DFT results

| Compound | Theory | Remark | θ_O [ML] |
|---|---|---|---|
| oxygen on Ru(0001), after 300 L of O2 at 600 K | kinetic Monte Carlo on the mean of r2SCAN and BEEF-vdW | - | 0.79 |
| O on Mo(110) exposed to 1000 L O2 at 250 K | kinetic Monte Carlo on PET-MAD (a learned potential) | - | 0.81 |
| oxygen left on a one-atom-thick ruthenium overlayer on the (111) face of platinum by an exposure of 30 L to O2 at 400 K | kinetic Monte Carlo on the mean of r2SCAN and BEEF-vdW | - | 0.71 |
| oxygen on Au(111), after 30 L of O2 at 400 K | kinetic Monte Carlo on the mean of r2SCAN and BEEF-vdW | a saddle wasn't confirmed | 0.00 |
| O/Pt(111) at +2% strain after exposure to 1000 L of O2 at 250 K | kinetic Monte Carlo on r2SCAN (our DFT code) | - | 0.25 |
| oxygen left on a one-atom-thick rhodium overlayer on the (111) face of iridium by an exposure of 50 L to O2 at 450 K | kinetic Monte Carlo on r2SCAN (VASP, hop ceiling: 10) | - | 0.44 |